Calculated properties

When the reaction CH3CH2OH* → CH2CH2OH* + H* on Rh(111) precovered with 9.9 CO per nm² (1.01 nm² cell) is calculated with rev-vdW-DF2 (remark: not checked against measurements), the reaction energy (each species adsorbed separately) is 0.54 eV.